{"compound": "Pb₆S₅Te (110) surface", "space_group": "P2/m", "system": "7.3 Å thick film", "method": "HSEsol+SOC", "electron affinity [eV]": 4.20}
{"compound": "ullmannite-type BiIrSe (001) surface", "system": "6.3 Å thick film", "method": "HSE12s+SOC", "electron affinity [eV]": 4.20}
{"compound": "SnAuSbTe₃ (010) surface", "space_group": "P2₁/m", "system": "6.4 Å thick film", "method": "HISS", "electron affinity [eV]": 4.25}
{"compound": "In2AlAs3", "space_group": "C2", "system": "(100) surface, 6.3 Å film", "method": "r2SCAN", "electron affinity [eV]": 4.62}
{"compound": "Cu₂SiS₃ (100) surface", "space_group": "Cmc2₁", "system": "16.2 Å thick film", "method": "HSEsol", "electron affinity [eV]": 3.25}
{"compound": "AgBSe₂", "system": "freestanding sheet", "method": "PBEsol", "electron affinity [eV]": 4.22}
{"compound": "AlBiSe", "system": "sheet", "method": "HSE06", "electron affinity [eV]": 3.04}
{"compound": "Hf2Se3Te", "space_group": "Pm", "system": "sheet, 2 layers", "method": "mBEEF", "remark": "doubtful", "electron affinity [eV]": 5.14}
{"compound": "Al₂Ga₃P₅ (100) surface", "space_group": "Imm2", "system": "3.9 Å thick film", "method": "LDA", "electron affinity [eV]": 3.96}
{"compound": "ZnO (zinc oxide)", "space_group": "Pnma", "system": "(001) facet, 7.8 Å thick film", "method": "r2SCAN+D3(BJ)", "electron affinity [eV]": 3.66, "measured": "ZnO (wurtzite, P63mc): electron affinity = 4.35 eV"}
{"compound": "BiCaS₂Cl (100) surface", "space_group": "C2/m", "system": "13.2 Å thick film", "method": "r2SCAN", "electron affinity [eV]": 4.07}
{"compound": "NbTaSnO₆ (010) surface", "space_group": "Cm", "system": "5.8 Å thick film", "method": "mBEEF", "electron affinity [eV]": 4.13}
{"compound": "SnZnS2", "system": "sheet", "method": "r2SCAN", "remark": "doubtful", "electron affinity [eV]": 4.04}
{"compound": "WTe₂ (tungsten ditelluride)", "system": "freestanding sheet", "method": "rMGGAC", "electron affinity [eV]": 3.64}
{"compound": "Cd₃Mg₂Te₅ (100) surface", "space_group": "C2", "system": "10.2 Å thick film", "method": "HSE06", "electron affinity [eV]": 3.84}
{"compound": "CdKAs (100) surface", "space_group": "P4/nmm", "system": "9.0 Å thick film", "method": "TASK", "electron affinity [eV]": 1.25}
{"compound": "SnZr₄Se₁₀", "space_group": "C2/m", "system": "freestanding sheet, 2L", "method": "r2SCAN+rVV10", "electron affinity [eV]": 5.46}
{"compound": "MnCs₂Br₆ (110) surface", "space_group": "Fm-3m", "system": "11.2 Å thick film", "method": "r2SCAN", "electron affinity [eV]": 5.87}
{"compound": "PbSnTe2", "space_group": "R-3m", "system": "(11-20) surface, 9.0 Å film", "method": "HSE06", "electron affinity [eV]": 3.73}
{"compound": "Cd₂NaCsSb₂ (11-20) surface", "space_group": "P-3m1", "system": "9.7 Å thick film", "method": "PBEsol", "electron affinity [eV]": 2.94}
{"compound": "InCdSbS (11-20) surface", "space_group": "R3m", "system": "6.6 Å thick film", "method": "TM", "electron affinity [eV]": 3.97}
{"compound": "SnSr₂S₃ (001) surface", "space_group": "C2/c", "system": "11.9 Å thick film", "method": "r2SCAN", "electron affinity [eV]": 1.49}
{"compound": "SnSrTeO₆ (11-20) surface", "space_group": "P312", "system": "5.3 Å thick film", "method": "HISS+SOC", "electron affinity [eV]": 3.35}
{"compound": "SrS₂ (strontium disulfide)", "space_group": "C2/c", "system": "(010) facet, 4.5 Å thick film", "method": "optB88-vdW", "electron affinity [eV]": 3.29}
{"compound": "ReTe₂ (rhenium ditelluride)", "system": "neutral Te vacancy (V(Te)) (site 1 of 4) in a sheet, 36 atoms/cell", "method": "PBEsol", "remark": "doubtful", "electron affinity [eV]": 4.00}
{"compound": "Ge₆SiC (11-20) surface", "space_group": "R3m", "system": "3.8 Å thick film", "method": "PBEsol", "electron affinity [eV]": 4.39}
{"compound": "RuSeTe", "space_group": "P21/c", "system": "(100) surface, 12.3 Å film", "method": "HISS+SOC", "electron affinity [eV]": 3.56}
{"compound": "LiRbBr₂ (100) surface", "space_group": "Immm", "system": "10.7 Å thick film", "method": "HSE12s", "electron affinity [eV]": 1.71}
{"compound": "CdZn4Se4Te", "space_group": "Imm2", "system": "(100) surface, 8.2 Å film", "method": "HSE06", "electron affinity [eV]": 3.55}
{"compound": "Sn₂MgAs₂", "system": "(11-20)-oriented slab, approximately 8 Å thick, indexed in the ordered unit cell, with Pb on the outermost Sn sites", "method": "PBEsol", "electron affinity [eV]": 4.42}
{"compound": "Pb₅Se₄Te (110) surface", "space_group": "I4/mmm", "system": "12.4 Å thick film", "method": "HISS", "electron affinity [eV]": 3.32}
{"compound": "Zr₂Se₃Te", "space_group": "Cc", "system": "freestanding sheet, 2L", "method": "rVV10", "electron affinity [eV]": 5.22}